Simulation summary

PbSbS₂Br [C2/m] / GGA-PBEsol / volume per atom 27.6 A^3/atom
ordered CdSe₀.₅Te₀.₅ [R3m], substitutional antimony on the tellurium site (Sb_{Te}), substitution level 1/7 / GGA-PBEsol (remark: doubtful) / substitution energy E_sub 1.51 eV
TiWO5 [Pmn21], (100) surface, 7.6 Å film / vdW-DF-C09 / conduction band minimum below the vacuum level 4.70 eV
wurtzite magnesium telluride, substitutional antimony on the tellurium site (Sb_{Te}), substitution level 1/18 / GGA-PBEsol / substitution energy E_sub 2.41 eV